[r2SCAN meta-GGA] trigonal CHf₆N (space group #163), Zr_{Hf} center, 1 in every 24 substituted: lattice parameter a = 5.610 angstrom, c = 10.44 angstrom, mean distance between the dopant and its 2 nearest neighbours = 2.283 angstrom, relative variation of the volume per atom = 0.217 %
[HSE06 hybrid DFT] La5As4S (space group I4/mmm), (110) surface, 12.1 Å film (remark: doubtful: it includes the strain energy of another functional's geometry): surface energy σ = 0.59 J/m2
[WC] monoclinic Ca₂Fe₂Ge₂N(010) (space group #12), 5.9-Å-thick slab (remark: doubtful: it includes the strain energy of another functional's geometry): surface energy σ = 1.78 J/m2
[r2SCANh] Hg2Mg3STe3Se (space group Pm) (remark: doubtful: it includes the strain energy of another functional's geometry): excess enthalpy over a mechanical mixture of R3m Hg₂Mg₃SSe₄ and R3m Hg₂Mg₃STe₄ = -1.496 meV/atom
[DFT-LDA] monoclinic Al₇As₂InP₆ (space group #8): computed widest DOS gap near the Fermi level EF = 1.301 eV, computed electronic gap between occupied and empty levels = 1.301 eV
[HSE06 hybrid DFT] rhombohedral GaInO₄Zn (space group #160), Bi_{In} center, 1 in every 4 substituted: substitutional energy = 2.12 eV
[rev-vdW-DF2] rhombohedral OZr₃ (space group #167), Pb_{Zr} center, 1 in every 24 substituted: N(E) within ~0.4 eV of EF = 0.658 states/eV per atom
[optPBE-vdW] Li2PbGeSe4 (space group I-42m), (100) surface, 6.8 Å film (remark: doubtful: it includes the strain energy of another functional's geometry): surface energy σ = 0.39 J/m2
[r2SCAN meta-GGA] rhombohedral HRbS (space group #160), V_{Rb} (q = 0) center, calculated in a cell of 36 atoms (remark: doubtful): total spin magnetic moment of the cell = 0.457 μB, maximum spin magnetic moment on a single atom = 0.045 μB
[HSE06 hybrid DFT] Y3VO7 (space group C2221): lattice parameter a = 7.477 angstrom, cell length b = 10.27 angstrom, c = 7.225 angstrom
[SevenNet-l3i5 (machine-learned potential)] tetragonal MnPt₂Sc(100) (space group #139), 6.1-Å-thick slab: surface energy σ = 1.44 J/m2
[r2SCAN meta-GGA] monoclinic Al₄InP₃Sb₂ (space group #8): lattice parameter a = 13.54 angstrom, cell length b = 4.129 angstrom, c = 10.09 angstrom
[TM] tetragonal CaF₈LiU (space group #82): maximum spin magnetic moment on a single atom = 1.010 μB
[PET-MAD-S 1.6+D3(BJ) (machine-learned potential)] tetragonal Hg₆S₂Se₃Te (space group #115), V_{S} (q = 0) center, 24-site supercell, all Δμ = 0 relative to the elemental phases: formation energy = 1.24 eV
[r2SCAN meta-GGA] orthorhombic Sn₄Zn(001) (space group #68), 9.8-Å-thick slab: work function φ = 4.30 eV
[r2SCAN meta-GGA] Ti5Sb3 (space group I4/mcm), (101) surface, 4.8 Å film: computed energy gap = 0.00 eV
[PET-MAD-S 1.6 (machine-learned potential)] tetragonal AgCaLaMg (space group #99): volume = 28.8 Å^3/atom
[DFT-LDA] RhS₃Sb, Ir_{Rh} center in a sheet, 1 in every 8 substituted: CBM depth below vacuum = 4.84 eV
[GGA-PBEsol] orthorhombic Co₆HfZn₅ (space group #65): lattice parameter a = 4.060 angstrom, cell length b = 12.15 angstrom, c = 5.760 angstrom, calculated density = 10.04 g/cm³, avg. NN distance rNN = 2.447 angstrom, shortest interatomic distance d_min = 2.429 angstrom
[HSE06 hybrid DFT] Au3In4Bi3 (space group P3m1), (11-20) surface, 6.7 Å film: work function φ = 4.22 eV
[DFT-LDA] hexagonal TeZn (space group #181), Pt_{Zn} center, 1 in every 12 substituted (remark: doubtful: it includes the strain energy of another functional's geometry): substitutional energy = 0.98 eV
[r2SCAN meta-GGA] monoclinic ordered Mg₀.₅Cd₀.₅Te (space group #8): lattice parameter a = 15.27 angstrom, cell length b = 4.613 angstrom, c = 7.953 angstrom, calculated density = 4.721 g/cm³, avg. NN distance rNN = 2.805 angstrom, β (conventional cell) = 100.1 °
[GGA-PBEsol] cubic Fe₂SnTa (space group #225) (remark: not the ground state): N(E) within ~0.4 eV of EF = 0.669 states/eV per atom, spin polarization near the Fermi level = 61.58 %, maximum spin magnetic moment on a single atom = 0.627 μB
[GGA-PBEsol] MgGe2O5 (space group C2/c): formation enthalpy = -2.03 eV atom⁻¹
[GGA-PBEsol] orthorhombic FeNi₅PdPt (space group #47), Pt_{Pd} (q = 0) center, calculated in a cell of 32 atoms: N(E) within ~0.4 eV of EF = 1.203 states/eV per atom, spin polarization near the Fermi level = -48.00 %, total spin magnetic moment of the cell = 26.87 μB, maximum spin magnetic moment on a single atom = 2.957 μB
[DFT-LDA] B19 WIr (space group Pmma), (001) surface, 19.2 Å film (remark: doubtful: it includes the strain energy of another functional's geometry): surface energy σ = 2.96 J/m2
[DFT-LDA] trigonal Al₅As₄GaP₂ (space group #156), V_{Al} (q = 0) center (site 4 of 5), calculated in a cell of 48 atoms (remark: doubtful: the moment doesn't fit the electron count, so bands are partly filled on this k-mesh): total spin magnetic moment of the cell = 1.178 μB, maximum spin magnetic moment on a single atom = 0.463 μB
[MACE-MPA-0 (machine-learned potential)] trigonal Al₆Cu₂Mo (space group #164), W_{Mo} center, 1 in every 4 substituted: substitutional energy = 0.48 eV
[HISS] tetragonal Ba₃O₅Si (space group #140), Nb_{Si} center, 1 in every 4 substituted: computed widest DOS gap near the Fermi level EF = 3.508 eV, computed electronic gap between occupied and empty levels = 0.929 eV, total spin magnetic moment of the cell = 1 μB, maximum spin magnetic moment on a single atom = 0.261 μB
[r2SCAN+D3(BJ)-ATM] monoclinic Cs₂PdSb₂ (space group #15), Au_{Pd} center, 1 in every 6 substituted: total spin magnetic moment of the cell = 0.917 μB, maximum spin magnetic moment on a single atom = 0.064 μB
[HSE06 hybrid DFT] orthorhombic Cd₄HgS₄Se (space group #44): computed energy gap = 1.39 eV
[r2SCAN meta-GGA] trigonal In₃O₂Sr₉ (space group #164), Inᵢ (q = 0) center, calculated in a cell of 28 atoms: N(E) within ~0.4 eV of EF = 0.794 states/eV per atom